Simulation summary

Within DFT (r2SCAN), Na2CuAlF7 (space group Imma) is found to have an energy offset ΔE to the next same-spin valence band of 0.07 eV.

Within r2SCAN+U, the strontium cobalt fluoride SrCoF6 (space group C2/m, no. 12) is found to have an energy offset ΔE to the next same-spin valence band of 0.21 eV.

Cs2CoC2O6 (space group C2/m, no. 12) was studied in r2SCAN+U+rVV10, where its energy offset ΔE to the next same-spin valence band equals 0.25 eV.

Ag2FeSnS4 (space group I-42m) was studied in DFT (r2SCAN), where its energy offset ΔE to the next same-spin valence band equals 0.59 eV.

Within DFT (r2SCAN), the rubidium lithium palladium fluoride Rb2LiPdF6 (space group I4/mmm, no. 139) is found to have an energy offset ΔE to the next same-spin valence band of 0.98 eV.

Within r2SCAN+rVV10, the cesium copper uranium selenide Cs2Cu2USe4 (space group C2/m, no. 12) is found to have an energy offset ΔE to the next same-spin valence band of 0.31 eV.

the thallium manganese hafnium sulfide Tl2MnHf2S6 (space group C2/m, no. 12) was studied in DFT (r2SCAN), where its energy offset ΔE to the next same-spin valence band equals 0.00 eV.

the strontium manganese chloride SrMnCl5 (space group C2/c, no. 15) was studied in r2SCAN+U+rVV10, where its energy offset ΔE to the next same-spin valence band equals 0.00 eV.

the bismuth manganese oxide Bi3Mn2O7 (space group P21, no. 4) was studied in r2SCAN+U, where its energy offset ΔE to the next same-spin valence band equals 0.05 eV.

ScSnMoO6 (space group P42nm) was studied in r2SCAN+U, where its energy offset ΔE to the next same-spin valence band equals 0.66 eV.

HfGeVO6 (space group P42nm) was studied in r2SCAN+U, where its energy offset ΔE to the next same-spin valence band equals 0.32 eV.

Within DFT (r2SCAN), Zn2CuTeO6 (space group P21/c, no. 14) is found to have an energy offset ΔE to the next same-spin valence band of 0.00 eV.